At the B3LYP-D4/C-PCM with no outer waters level, aqueous [Pd(C3H4N2)2(H2O)2]²⁺ (square planar, singlet, ligand bound by 2 ring N, protonated at ring N ×2; ligand, in any protonation state: pyrazole) shows a maximum harmonic vibrational wavenumber of 3787 cm-1.
At the HSE06-D3(BJ)//r2SCAN+rVV10 level, the etch step (*O)2Si(OH)2 + HF(g) + HF(g) → (*O)SiF(OH)2 + *OH + HF(g) (HF breaking the Si-O back bond, with a second HF as the proton's relay) on amorphous SiO2 with 4.1 OH per nm² (at a site where one Si atom starts bonded to O at 1.60, O at 1.63, O at 1.64, O at 1.64 Å, 1.45 nm² cell) (remark: r2SCAN+rVV10 missed its lab check on barriers; a higher saddle may lie on the way; one patch of a glass that a learned potential made; one site of one small amorphous model; the surface is metastable, as it has a lower form) shows an E(TS) − E(adsorbed state) of 1.47 eV, a TS energy relative to separated reactants of 0.21 eV and a reverse activation barrier relative to the adsorbed products of 0.79 eV.
At the PBEsol ΔSCF on r2SCAN+rVV10 geometries level, an O atom (bonded to C, and to La of the surface; accepting an H bond from O) of intact adsorbed acetylacetone (enol) on hydroxylated (0001) surface of hexagonal La2O3 with 10.0 OH groups per nm² (θ = 0.83 nm⁻²) (remark: its lab check passed, but had no case like this; one of several forms of this termination; the surface is metastable, as it has a lower form; the substrate's O line converged slowly; at best metastable, as a reacted form is lower; a bond of the surface opens; a little less sure, as it converged slowly) shows an oxygen 1s core-electron binding energy shift (ΔCEBE) from the same level in the substrate of 2.22 eV.
At the PBEsol ΔSCF on HSE06 geometries level, a Ga atom (bonded to 3 N at 1.99 to 2.02 Å; 0.0 Å from the defect's centre; 0.6 Å into the GaN from the interface) at a Ga dangling bond (backed by three N) (charge 0; spin moment 1 μB; 0.6 Å into the GaN from the interface) in a stack of SiO2 on GaN(1-100) (remark: atoms' shifts narrowly missed their lab check; one small model of the interface) shows a Ga 2p binding energy shift due to initial-state effects, relative to the line averaged over the GaN interior before the defect is introduced of -0.20 eV and a core-hole relaxation part of the Ga 2p chemical shift with respect to the mean line inside the defect-free GaN of -0.03 eV.
According to r2SCAN+rVV10, a freestanding rutile-type SnO2 (P42/mnm) nanosheet with (110) faces and a thickness of 6 cation layers (In-doped on Sn sites in a 2×1 cell, 2 In and 1 O vacancy per 43 Å² cell, bare, dopants in the outermost cation layer) (remark: not checked against measurements) has a solution energy (taking up bixbyite In2O3 and giving off rutile SnO2) of 0.027 eV per In and a Δ(E_vac,near − E_vac,far) on doping (faces near to and far from the dopants) of -0.83 eV.
At the PBEsol ΔSCF on r2SCAN+rVV10 geometries level, a surface Co atom (bonded to 9 Co, and to I and Hf of the adsorbate; level with the adsorbate-free surface's top heavy atom; one of 2 alike) beside intact adsorbed HfI4 on clean (0001) surface of cobalt (θ = 1.19 nm⁻²) (remark: its lab check passed, but had no case like this; its calibration, in a metal, may not carry over; about the mean of a spin-split line) shows a Co 2p3/2 core-level binding energy relative to E_F (calibrated against one experimental peak) of 778.19 eV.
According to HSE06-D3(BJ)//r2SCAN+rVV10, the etch step (*Si)3SiBr + MeOH(g) → (*Si)3Si(OCH3) + HBr(g) (MeOH replacing Br) on Si(111), with one Br on each top Si atom (1.15 nm² cell) (remark: r2SCAN+rVV10 missed its lab check on barriers) has an E_act (adsorbed reactants → TS) of 2.60 eV, a barrier height relative to the separated reactants of 2.37 eV, an E_a,rev (from adsorbed products) of 2.36 eV and an effective activation energy E_a,eff (largest rise from any state to any subsequent state, desorption included) of 2.60 eV.
At the rev-vdW-DF2//r2SCAN+rVV10 level, the reaction H(g) → H(surface) on rutile SnO2(110), initially clean, with 1.6 adsorbed H per nm² (in-plane supercell area: 1.29 nm2) (remark: not checked against measurements; electrons probably enter the slab's conduction band, so it's sensitive to the cell and method; sensitive to the slab's thickness) shows an avg. reaction energy, zero to current coverage of -3.67 eV.
At the ωB97M-V/SMD//B3LYP-D4 level, aqueous-phase HCl attack cleaving the Mo–N linkage of the MoO2(OH)-NHMoO2OH cluster representing an oxidized molybdenum nitride surface (with 3 extra waters treated explicitly, 1 mol L⁻¹ preassembled etchant, metal first coordinates the incoming group) (remark: this method missed its lab check; includes the metal's uptake of water; the metal may hold too few waters; forms with a further bridge, which can be much lower, were left out) shows an electronic energy change on forming the reactant complex from the isolated reactants of -106.9 kJ mol⁻¹, an electronic energy change from the separated reactants to the first transition state (forming the Mo-Cl bond) of -81.5 kJ mol⁻¹, a ΔE_elec (separated reactants → INT, bond intact, new metal-bound group other than H2O) of -105.8 kJ mol⁻¹, an electronic energy of TS2 (Mo-N bond cleavage and H transfer) relative to the separated reactants of -73.8 kJ mol⁻¹ and an electronic energy of the product complex relative to the isolated reactants of -164.0 kJ mol⁻¹.
At the harmonic transition-state theory on rev-vdW-DF2 level, the reaction Pt(CH3)2(CO)2* → Pt(CH3)(CO)2* + CH3* on Si-terminated PtSi(011) (axes b < a < c) precovered with 17.7 Pt per nm² (periodic surface cell of 1.58 square nanometres) (remark: this method missed its lab check on clean surfaces' barriers; an adsorbed state may be short-lived; it may split as it lands; may be too fast, as any rise to the separated fragments isn't counted) shows a lg(k_fwd/s⁻¹) at 200 °C of 8.1, a lg(k_fwd/s⁻¹) at 300 °C of 9.0 and a lg(k_fwd/s⁻¹) at 400 °C of 9.6.
According to r2SCAN-D4//ωB97X-D3(BJ), the gas-phase dissociative ionization e⁻ + MnCp(CO)2(NCMe) → MnCp(CO)(NCMe) + CO⁺ + 2 e⁻ (NCMe: acetonitrile) (remark: not checked against measurements; the double hybrid and the other functionals disagree; a ground state's spin is unsure) has a 0 K thermochemical threshold energy of 15.89 eV.
At the binary-encounter-Bethe (BEB) theory on G0W0 levels//ωB97X-D3(BJ) level, gaseous TaCl5(SMe2) (name: pentachloro(dimethyl sulfide)tantalum) (remark: not checked against measurements) shows a total electron-impact ionization cross section at 100 eV of 30.6 Å², a total electron-impact ionization cross section at 200 eV of 23.5 Å², a total electron-impact ionization cross section at 500 eV of 13.4 Å² and a total electron-impact ionization cross section at 1000 eV of 8.05 Å².